[r2SCAN ΔSCF on r2SCAN+rVV10 geometries] (001) facet of monoclinic-phase HfO2, fluorinated to 7.6 bridging F per nm², B atom (bonded to 4 H and B; 1.8 Å above the adsorbate-free surface's top heavy atom) of intact adsorbed B2H6, 0.95 nm⁻² coverage (remark: not checked against measurements; one of several forms of this termination; the surface is metastable, as it has a lower form; at best metastable, as a reacted form is lower): B 1s core-electron binding energy shift (ΔCEBE) relative to B bound to 4 H and B in an isolated B2H6 molecule = -0.35 eV, initial-state contribution to the B 1s core-level shift relative to B bonded to 4 H and B in gas-phase B2H6 = 1.09 eV, final-state contribution to the B 1s core-level shift relative to B bonded to 4 H and B in gas-phase B2H6 = -1.44 eV
[HSE06 ΔSCF on r2SCAN geometries] h-BN (space group P63/mmc), Al on B's site next to B on N's site, at the measured lattice, charge 0, atom: B with 2 B at 1.56 Å and 1 Al at 2.09 Å, part of the defect (remark: such values missed their lab check, which had only other elements): B 1s core-level shift (CLS) referenced to the ideal bulk crystal = -2.74 eV
[HSE06 ΔSCF on r2SCAN geometries] bromellite (beryllium oxide), H–B complex (H_{i}–B_{Be}), charge -2, atom: B with 1 H at 1.13 Å, 2 O at 1.58 to 1.59 Å and 2 Be at 1.85 to 1.92 Å, part of the defect (remark: such values missed their lab check, which had only other elements): B 1s XPS chemical shift vs. B on the Be site (q = +1) = -7.58 eV
[HSE06 ΔSCF on r2SCAN geometries] α-quartz silica (space group No. 154), K–B complex (K_{i}–B_{Si}), charge 0, atom: B with 4 O at 1.43 to 1.53 Å, part of the defect (remark: such values missed their lab check, which had only other elements): B 1s XPS chemical shift vs. B on the Si site (q = -1) = 1.14 eV